Simulation summary

monoclinic C₁₀H₁₀Fe in P2₁/c, No. 14 (at 3 GPa) was studied in HSEsol, where its calculated energy gap equals 4.9 eV.

Within SevenNet-0 (machine-learned potential), YNiSb in F-43m is found to have a Voigt–Reuss–Hill shear modulus of 32.39 GPa, a VRH-averaged elastic modulus E of 86.97 GPa, a C11 of 154.2 GPa, a C12 of 61.03 GPa, a C44 of 25.30 GPa and a VRH Poisson's ratio of 0.343.

Within MACE-MPA-0 (machine-learned potential), hexagonal CoMoRu in P6₃/mmc, No. 194 (+1.5% uniaxial strain along [1-100]) is found to have an energy difference ΔE with respect to the unstrained lattice of 3.031 meV/atom and a uniaxial stress (tension positive) of 4.774 GPa.

Within PBEsol, Co3Cu2In in C2/m is found to have a ρ_calc of 9.417 g/cc, a ⟨d_NN⟩ of 2.485 Å, a cell length a of 8.354 Å, a b lattice parameter of 3.575 Å, a cell length c of 5.292 Å and a ∠(a, c) of the conventional cell of 110.9 degrees.

Mg3Y2Co2 in C2/m was studied in r²SCAN, where its calculated energy gap equals 0.0 eV.

Ge3Si in P21/m was studied in r²SCAN (remark: without LO-TO splitting), where its highest phonon wavenumber at q = 0 (without LO–TO splitting) equals 474 cm-1.

Within AM05, monoclinic GePdPtSi in Pm, No. 6 (+2% uniaxial strain along [001], other dimensions held) is found to have a DOS near E_F (about ±0.2 eV) of 0.278 states/eV per atom.

HfSe2 in P63/mmc was studied in LDA (VWN) (remark: doubtful: it includes the strain energy of another functional's geometry), where its total-energy difference E − E_Pnma equals 19.52 meV/atom.